Simulation summary

r2SCAN predicts that V_P at the In core of the full 60° dislocation in InP (indium(III) phosphide) (F-43m) (Burgers vector 1/2⟨110⟩, line along ⟨110⟩, glide plane (111), core structure: glide set, with a 5/7 ring and a single period, one defect per 16.7 Å of line) has a distance from the dislocation core center to the most stable site, q = +1 of 3.4 Å and an excess Voronoi volume, in the undecorated dislocation core, of the lowest-energy site for defect charge +1 of 0.2 %.